crystal	system	functional	remark	stable charge state at the Si VBM [e]	thermodynamically stable charge state for EF at the Si CBM [e]
Si vacancy-3H complex in the near-interface region of SiO2 on Si(001) (model no. 2)	2.7 angstroms inside the silicon from interface 1	HISS	one site in one model; shallow levels aren't counted; includes a wider rearrangement of the stack	1	0.00